Relaxed structures from a DFT study of Au on Ga's site at the As core of the perfect 60° dislocation in GaAs (F-43m)

They can include metastable forms and reference structures, such as a clean host or a free molecule. Learned potentials proposed many of the starting structures, and made any amorphous part.

The defect in the dipole's cell (As288AuGa287, charge -2), relaxed in r2SCAN:
576
Lattice="18.9511 -19.7375 -0.8986 22.6495 19.7375 0.508 0 0 16.0337" pbc="T T T"
As 24.824 -0.432 -0.226
As 23.02 -3.712 0.014
Ga 18.337 -2.879 -0.002
Ga 25.323 -2.868 0.017
Ga 23.19 -6.176 0.142
As 16.105 -3.759 0.089
As 20.632 -16.867 0.207
Ga 23.016 -16.039 0.205
As 23.201 -13.569 0.234
As 25.62 -10.283 0.23
Ga 20.94 -9.46 0.221
As 20.883 -6.998 0.163
As 27.96 -6.91 0.207
Ga 16.276 -6.195 0.221
As 30.338 -3.428 0.19
Ga 16.123 -16.039 0.267
As 16.282 -13.585 0.325
Ga 25.578 -12.784 0.251
Ga 18.59 -12.747 0.264
As 18.633 -10.292 0.265
Ga 27.966 -9.433 0.271
Ga 30.302 -5.988 0.272
Ga 14.078 -9.482 0.383
As 14.02 -7.064 0.386
Ga 11.654 -3.012 0.4
As 11.143 -0.65 0.374
As 11.791 -10.29 0.51
Ga 32.874 -2.737 0.494
Ga 9.479 -6.366 0.619
As 7.165 -7.05 0.723
As 9.479 -3.989 0.742
As 40.421 -0.439 0.662
As 33.5 -0.315 0.738
Ga 35.911 0.445 0.693
As 36.46 2.867 0.837
Ga 5.159 -2.864 0.875
Ga 1.194 0.437 1.045
Ga 32.14 3.972 1.008
Ga 34.449 7.044 0.96
As 5.677 -0.459 1.067
Ga 8.076 0.359 1.058
As 8.759 2.714 1.133
As 29.904 3.113 1.144
As 32.135 6.36 1.06
Ga 27.561 7.077 1.24
Ga 29.816 10.283 1.163
Au 11.212 3.424 1.296
As 11.31 6.001 1.256
Ga 13.594 6.928 1.325
As 13.666 9.463 1.273
As 27.524 9.496 1.257
Ga 15.997 10.281 1.348
Ga 25.327 13.584 1.339
Ga 25.444 3.744 1.413
As 18.398 6.145 1.408
As 25.314 6.189 1.353
Ga 20.698 6.976 1.403
As 20.665 9.439 1.376
Ga 22.967 10.277 1.351
As 23.024 12.733 1.38
As 16.068 12.771 1.353
Ga 18.424 13.561 1.396
As 25.494 16.032 1.419
As 16.242 2.834 1.467
As 23.213 2.86 1.506
Ga 18.535 3.674 1.494
As 18.621 16.024 1.458
Ga 20.994 16.863 1.465
As 14.428 -0.543 1.555
Ga 16.653 0.39 1.667
Ga 23.617 0.421 1.735
As 21.365 -0.443 1.753
As 28.274 -0.354 1.775
As 19.523 -3.72 2.025
Ga 21.796 -2.884 1.988
As 26.606 -3.652 2.066
Ga 14.932 -2.912 2.07
Ga 28.95 -2.768 2.123
Ga 30.268 0.905 2.065
Ga 19.534 -16.029 2.222
Ga 22.054 -12.745 2.238
As 22.104 -10.276 2.227
Ga 24.439 -9.462 2.223
As 17.429 -7.019 2.225
As 24.397 -6.981 2.162
Ga 19.706 -6.174 2.158
Ga 26.721 -6.133 2.188
As 17.195 -16.887 2.259
As 19.717 -13.571 2.261
Ga 15.189 -12.732 2.344
As 29.116 -10.291 2.305
Ga 17.494 -9.464 2.274
As 31.478 -6.877 2.309
As 15.207 -10.299 2.372
Ga 12.877 -6.263 2.406
As 12.755 -3.857 2.388
Ga 10.644 -9.519 2.537
Ga 33.854 -6.118 2.453
As 34.014 -3.632 2.506
As 10.619 -7.124 2.595
Ga 36.449 -2.862 2.569
As 36.966 -0.432 2.687
Ga 39.349 0.418 2.677
Ga 6.079 -6.203 2.752
As 6.167 -3.776 2.849
Ga 8.472 -3.08 2.786
Ga 32.57 0.733 2.786
Ga 35.464 3.789 2.862
As 35.544 6.211 2.942
As 2.257 -0.423 3.046
As 33.172 3.088 2.98
As 9.062 -0.718 3.064
Ga 4.636 0.433 3.074
As 5.167 2.855 3.117
Ga 7.631 3.59 3.104
Ga 30.998 7.118 3.087
As 30.968 9.518 3.144
Ga 28.761 3.907 3.165
As 7.782 6.096 3.156
As 28.719 6.313 3.226
Ga 10.169 6.908 3.195
As 12.697 2.686 3.29
As 14.868 6.104 3.339
As 24.113 9.456 3.347
Ga 12.487 10.325 3.253
Ga 26.393 10.307 3.277
As 26.429 12.741 3.326
As 26.599 2.916 3.422
As 21.88 6.159 3.411
Ga 17.181 6.953 3.395
Ga 24.156 7.007 3.361
As 17.176 9.439 3.358
Ga 19.5 10.259 3.38
As 19.569 12.727 3.397
Ga 21.897 13.561 3.394
Ga 24.428 16.886 3.44
Ga 13.184 0.286 3.471
As 19.768 2.855 3.523
Ga 14.963 3.598 3.453
Ga 22.035 3.701 3.493
As 22.093 16.019 3.46
As 17.898 -0.45 3.72
Ga 20.153 0.408 3.715
Ga 27.041 0.5 3.726
As 24.823 -0.432 3.782
As 23.02 -3.712 4.022
Ga 18.335 -2.879 4.007
Ga 25.322 -2.869 4.026
Ga 23.189 -6.177 4.15
As 16.101 -3.757 4.091
As 20.627 -16.867 4.224
Ga 23.008 -16.035 4.217
As 23.199 -13.567 4.244
Ga 25.576 -12.783 4.245
As 25.618 -10.282 4.239
Ga 20.94 -9.459 4.228
As 20.882 -6.997 4.17
As 27.959 -6.906 4.222
Ga 16.274 -6.193 4.227
As 30.337 -3.429 4.2
Ga 16.123 -16.039 4.277
As 16.282 -13.585 4.334
Ga 18.59 -12.747 4.272
As 18.633 -10.291 4.273
Ga 27.96 -9.427 4.282
Ga 30.302 -5.989 4.282
Ga 14.076 -9.48 4.391
As 14.018 -7.061 4.393
Ga 11.651 -3.015 4.412
As 11.152 -0.649 4.371
As 11.791 -10.289 4.518
Ga 32.873 -2.737 4.503
Ga 9.479 -6.366 4.626
As 7.165 -7.05 4.732
As 9.475 -3.987 4.747
As 40.419 -0.441 4.674
As 33.5 -0.315 4.747
Ga 35.911 0.445 4.703
As 36.459 2.867 4.847
Ga 5.178 -2.852 4.878
Ga 32.139 3.973 5.016
Ga 34.449 7.044 4.968
As 5.721 -0.443 5.07
Ga 8.165 0.341 5.052
Ga 1.192 0.436 5.058
As 8.842 2.747 5.119
As 32.134 6.36 5.068
As 29.904 3.113 5.151
Ga 11.428 3.418 5.241
As 11.32 5.988 5.239
Ga 27.561 7.077 5.248
Ga 29.816 10.283 5.171
Ga 13.649 6.903 5.32
As 13.657 9.438 5.278
As 27.524 9.496 5.265
Ga 25.333 13.589 5.347
Ga 25.445 3.744 5.42
As 18.404 6.147 5.412
As 25.314 6.189 5.361
Ga 20.704 6.979 5.411
As 20.668 9.442 5.383
Ga 15.996 10.264 5.353
Ga 22.971 10.28 5.359
As 23.029 12.737 5.388
As 16.062 12.758 5.361
Ga 18.42 13.553 5.404
As 25.508 16.039 5.426
As 16.282 2.828 5.485
As 23.213 2.861 5.513
Ga 18.566 3.679 5.512
As 18.617 16.019 5.467
Ga 20.992 16.86 5.475
As 14.464 -0.56 5.577
Ga 16.684 0.384 5.686
Ga 23.618 0.422 5.742
As 21.367 -0.444 5.76
As 28.274 -0.355 5.782
As 19.524 -3.722 6.032
Ga 21.798 -2.884 5.996
As 26.605 -3.652 6.076
Ga 14.945 -2.932 6.088
Ga 28.949 -2.769 6.132
Ga 30.268 0.905 6.072
Ga 19.531 -16.029 6.235
Ga 22.054 -12.742 6.247
As 22.102 -10.275 6.236
Ga 24.436 -9.463 6.231
As 17.428 -7.019 6.231
As 24.396 -6.983 6.17
Ga 19.706 -6.175 6.165
Ga 26.719 -6.132 6.2
As 17.193 -16.888 6.27
As 19.717 -13.57 6.27
As 29.122 -10.326 6.3
Ga 17.493 -9.463 6.281
As 31.476 -6.89 6.316
Ga 15.188 -12.731 6.352
As 15.206 -10.298 6.38
Ga 12.877 -6.264 6.415
As 12.757 -3.856 6.398
Ga 10.644 -9.519 6.545
Ga 33.851 -6.126 6.461
As 34.011 -3.638 6.514
As 10.618 -7.123 6.603
Ga 36.447 -2.865 6.578
As 36.964 -0.434 6.696
Ga 39.348 0.417 6.687
Ga 6.079 -6.203 6.76
Ga 8.471 -3.089 6.794
Ga 32.568 0.733 6.795
As 6.165 -3.774 6.859
Ga 35.461 3.79 6.87
As 33.17 3.088 6.989
As 35.544 6.211 6.951
As 9.061 -0.725 7.089
As 2.274 -0.42 7.051
Ga 4.662 0.433 7.073
As 5.21 2.859 7.108
Ga 7.679 3.602 7.124
Ga 30.998 7.119 7.096
Ga 28.762 3.907 7.173
As 7.773 6.101 7.165
As 28.72 6.313 7.235
Ga 10.16 6.869 7.228
As 30.968 9.518 7.153
As 12.687 2.699 7.336
Ga 12.49 10.307 7.263
Ga 26.395 10.308 7.286
As 26.429 12.742 7.335
As 26.601 2.916 7.43
Ga 15.003 3.619 7.44
As 14.88 6.112 7.36
As 21.884 6.159 7.42
Ga 17.202 6.955 7.404
Ga 24.159 7.008 7.369
As 17.178 9.438 7.368
As 24.114 9.457 7.355
Ga 19.503 10.259 7.388
As 19.57 12.727 7.406
Ga 21.899 13.562 7.402
Ga 24.436 16.888 7.445
Ga 13.166 0.239 7.451
As 19.783 2.853 7.538
Ga 22.047 3.703 7.506
As 22.098 16.02 7.467
As 17.912 -0.454 7.736
Ga 20.167 0.406 7.727
Ga 27.043 0.5 7.733
As 24.825 -0.43 7.79
As 23.021 -3.713 8.029
Ga 18.344 -2.885 8.017
Ga 25.322 -2.866 8.033
As 16.11 -3.765 8.106
As 20.648 -16.865 8.224
Ga 23.039 -16.036 8.22
As 25.617 -10.285 8.248
Ga 20.938 -9.459 8.237
As 20.882 -6.997 8.177
As 27.961 -6.925 8.224
Ga 16.278 -6.201 8.238
Ga 23.189 -6.177 8.158
As 30.336 -3.436 8.206
Ga 16.117 -16.038 8.284
As 16.281 -13.585 8.341
As 23.201 -13.567 8.251
Ga 25.575 -12.783 8.268
Ga 18.589 -12.746 8.28
As 18.632 -10.291 8.279
Ga 27.965 -9.453 8.289
Ga 30.301 -5.997 8.289
Ga 14.077 -9.481 8.4
As 14.019 -7.062 8.402
Ga 11.653 -3.024 8.425
As 11.148 -0.652 8.395
As 11.791 -10.289 8.526
Ga 32.871 -2.741 8.511
Ga 9.48 -6.366 8.636
As 7.166 -7.048 8.74
As 40.426 -0.441 8.679
Ga 35.907 0.444 8.71
As 9.475 -3.986 8.759
As 33.497 -0.318 8.755
Ga 5.177 -2.853 8.89
As 36.455 2.866 8.854
Ga 32.138 3.973 9.025
Ga 34.448 7.044 8.976
As 5.716 -0.441 9.084
Ga 8.155 0.33 9.078
Ga 1.202 0.437 9.061
As 32.134 6.361 9.076
As 8.834 2.742 9.154
As 29.903 3.113 9.161
Ga 29.817 10.284 9.18
Ga 11.387 3.435 9.294
As 11.321 5.993 9.271
Ga 13.657 6.905 9.345
Ga 27.563 7.078 9.257
As 13.657 9.436 9.292
As 27.525 9.497 9.274
Ga 25.451 3.745 9.43
As 18.407 6.147 9.425
As 25.316 6.19 9.37
Ga 20.708 6.978 9.42
As 20.668 9.442 9.393
Ga 15.999 10.262 9.365
Ga 22.971 10.28 9.367
As 23.029 12.737 9.396
As 16.062 12.756 9.37
Ga 18.421 13.553 9.413
Ga 25.333 13.589 9.356
As 25.507 16.039 9.435
As 16.269 2.827 9.488
As 23.222 2.86 9.523
Ga 18.564 3.679 9.513
As 18.619 16.018 9.474
Ga 20.995 16.86 9.481
As 14.458 -0.553 9.573
Ga 16.685 0.379 9.691
As 21.374 -0.447 9.771
As 28.274 -0.355 9.79
Ga 23.624 0.421 9.753
As 19.53 -3.725 10.042
Ga 21.803 -2.887 10.004
As 26.605 -3.653 10.079
Ga 14.942 -2.934 10.091
Ga 28.949 -2.769 10.138
Ga 30.267 0.905 10.08
Ga 19.532 -16.028 10.231
As 22.102 -10.275 10.243
Ga 24.436 -9.463 10.243
As 17.432 -7.026 10.24
As 24.396 -6.983 10.177
Ga 19.709 -6.178 10.175
Ga 26.72 -6.134 10.201
As 17.194 -16.888 10.271
As 19.717 -13.57 10.275
Ga 22.054 -12.742 10.257
As 29.122 -10.327 10.316
Ga 17.495 -9.468 10.29
As 31.476 -6.89 10.325
Ga 15.188 -12.733 10.36
As 15.207 -10.3 10.388
Ga 12.879 -6.266 10.425
As 12.757 -3.857 10.412
Ga 33.851 -6.126 10.47
As 34.011 -3.638 10.521
Ga 10.645 -9.519 10.554
As 10.619 -7.123 10.612
Ga 36.447 -2.865 10.585
As 36.965 -0.434 10.701
Ga 39.349 0.417 10.69
Ga 6.078 -6.204 10.77
Ga 8.469 -3.091 10.808
Ga 32.568 0.733 10.803
As 6.163 -3.775 10.87
Ga 35.461 3.79 10.879
As 33.17 3.088 10.997
As 35.543 6.211 10.959
As 9.051 -0.727 11.114
As 2.272 -0.419 11.059
Ga 4.659 0.434 11.091
As 5.21 2.859 11.124
Ga 30.998 7.119 11.104
Ga 7.679 3.602 11.173
Ga 28.762 3.907 11.184
As 7.773 6.101 11.184
As 28.72 6.314 11.244
As 30.969 9.518 11.161
As 12.68 2.696 11.332
Ga 10.16 6.868 11.273
Ga 12.49 10.308 11.279
Ga 26.394 10.308 11.294
As 26.429 12.742 11.344
As 26.601 2.916 11.441
Ga 14.999 3.618 11.449
As 14.879 6.112 11.379
As 21.883 6.159 11.43
Ga 17.202 6.955 11.418
Ga 24.159 7.008 11.378
As 17.177 9.438 11.38
As 24.114 9.457 11.364
Ga 19.503 10.258 11.397
As 19.57 12.726 11.414
Ga 21.899 13.562 11.41
Ga 13.165 0.232 11.458
As 19.783 2.853 11.538
Ga 22.048 3.702 11.509
As 22.097 16.019 11.475
Ga 24.435 16.888 11.455
As 17.91 -0.455 11.743
Ga 20.164 0.405 11.732
Ga 27.044 0.5 11.743
As 24.827 -0.433 11.8
As 23.022 -3.713 12.04
Ga 18.344 -2.886 12.023
Ga 25.324 -2.87 12.042
As 16.113 -3.771 12.107
As 20.63 -16.866 12.226
Ga 23.011 -16.035 12.224
Ga 20.94 -9.46 12.247
As 20.883 -6.999 12.188
As 27.959 -6.909 12.227
Ga 16.28 -6.205 12.243
Ga 23.19 -6.178 12.167
As 30.337 -3.429 12.213
Ga 16.123 -16.039 12.29
As 16.282 -13.585 12.349
As 23.2 -13.566 12.259
Ga 25.577 -12.782 12.292
Ga 18.59 -12.748 12.288
As 18.633 -10.292 12.29
As 25.618 -10.282 12.256
Ga 27.962 -9.43 12.297
Ga 30.302 -5.989 12.296
Ga 14.078 -9.485 12.407
As 14.022 -7.067 12.409
Ga 11.652 -3.024 12.44
As 11.146 -0.652 12.408
As 11.791 -10.29 12.535
Ga 32.873 -2.737 12.518
Ga 9.48 -6.367 12.645
As 7.165 -7.05 12.749
As 40.42 -0.441 12.685
Ga 35.911 0.445 12.717
As 9.473 -3.988 12.771
As 33.5 -0.315 12.762
Ga 5.175 -2.853 12.901
As 36.459 2.867 12.861
Ga 32.139 3.973 13.034
Ga 34.449 7.044 12.985
As 5.716 -0.443 13.096
Ga 8.156 0.341 13.106
Ga 1.193 0.436 13.066
As 32.134 6.36 13.085
As 8.84 2.744 13.187
As 29.904 3.113 13.17
Ga 29.817 10.283 13.188
As 11.32 5.985 13.303
Ga 27.562 7.077 13.266
As 13.656 9.439 13.305
As 27.524 9.496 13.282
Ga 11.437 3.413 13.352
Ga 25.446 3.744 13.439
As 18.403 6.146 13.438
As 25.314 6.189 13.379
Ga 13.648 6.905 13.369
Ga 20.704 6.978 13.43
As 20.668 9.442 13.402
Ga 15.996 10.264 13.377
Ga 22.97 10.28 13.376
As 23.028 12.736 13.405
As 16.062 12.757 13.379
Ga 18.42 13.553 13.422
Ga 25.332 13.589 13.365
As 25.505 16.039 13.443
As 16.278 2.829 13.489
As 23.214 2.86 13.532
Ga 18.565 3.677 13.512
As 18.618 16.019 13.482
Ga 20.992 16.86 13.489
As 14.458 -0.571 13.576
Ga 16.674 0.382 13.694
As 21.368 -0.445 13.78
As 28.274 -0.355 13.8
Ga 23.62 0.421 13.76
Ga 21.799 -2.885 14.013
As 19.526 -3.722 14.052
As 26.606 -3.653 14.09
Ga 14.946 -2.942 14.091
Ga 28.951 -2.768 14.148
Ga 30.269 0.905 14.09
Ga 19.533 -16.029 14.244
As 24.397 -6.982 14.187
Ga 19.707 -6.176 14.184
Ga 26.722 -6.134 14.212
As 17.195 -16.887 14.281
As 19.717 -13.571 14.285
Ga 22.054 -12.745 14.266
As 22.104 -10.276 14.253
As 29.118 -10.297 14.31
Ga 17.494 -9.465 14.299
Ga 24.439 -9.462 14.252
As 17.43 -7.021 14.251
As 31.478 -6.877 14.331
Ga 15.189 -12.733 14.369
As 15.208 -10.3 14.397
Ga 12.88 -6.272 14.431
As 12.762 -3.866 14.417
Ga 33.853 -6.119 14.478
As 34.013 -3.632 14.529
Ga 10.644 -9.52 14.562
As 10.619 -7.126 14.621
Ga 36.449 -2.862 14.593
As 36.966 -0.432 14.71
Ga 39.349 0.418 14.7
Ga 6.076 -6.206 14.778
Ga 8.462 -3.09 14.819
Ga 32.57 0.733 14.811
As 6.158 -3.78 14.88
Ga 35.464 3.789 14.886
As 33.172 3.088 15.005
As 35.544 6.211 14.967
As 9.034 -0.732 15.136
As 2.259 -0.422 15.065
Ga 4.638 0.433 15.092
As 5.17 2.856 15.117
Ga 30.998 7.118 15.113
Ga 7.628 3.588 15.192
Ga 28.761 3.907 15.192
As 7.783 6.096 15.191
As 30.968 9.517 15.17
As 28.719 6.313 15.252
Ga 10.173 6.903 15.308
Ga 12.487 10.325 15.287
Ga 26.392 10.306 15.303
Ga 13.141 0.272 15.423
As 12.678 2.691 15.383
As 26.599 2.916 15.449
Ga 14.953 3.6 15.427
As 14.865 6.107 15.396
As 21.88 6.158 15.439
Ga 17.182 6.952 15.426
Ga 24.156 7.006 15.387
As 17.176 9.438 15.389
As 24.112 9.455 15.373
Ga 19.5 10.258 15.405
As 19.57 12.727 15.423
As 26.426 12.739 15.352
Ga 21.897 13.561 15.418
Ga 22.036 3.701 15.521
As 22.093 16.019 15.483
Ga 24.429 16.886 15.462
As 19.768 2.855 15.551
Ga 20.154 0.408 15.741
As 17.898 -0.45 15.752
Ga 27.042 0.5 15.752
